DFT results

PBEsol run on TeAsCl, O incorporated on the Cl sublattice (O_Cl) in a sheet, 1 in 12 (remark: doubtful) finished: net spin magnetization integrated over the cell = 0.481 μ_B, largest single-site spin moment (m_max) = 0.056 μ_B
r2SCAN run on ZnPt2LaSi(100) slab [P4/nmm], 6.3 Å film finished: ⟨dNN⟩ = 2.583 Å, height difference between the highest and lowest nuclei in the film = 4.519 Å, separation of the closest pair of atoms = 2.361 Å
PBEsol run on BiScS2, (010) thin film, about 7 Å thick ({11-20} on the underlying hexagonal axes) finished: cell length a = 6.294 Å, lattice parameter b = 8.616 Å, ⟨dNN⟩ = 2.530 Å, distance between the outermost atomic planes = 5.654 Å
r2SCAN+D3(BJ) run on stibnite Sb2S3 [Pnma], Mn substituting for Sb (5-fold site), 1 in 16 finished: substitution energy = -0.9 eV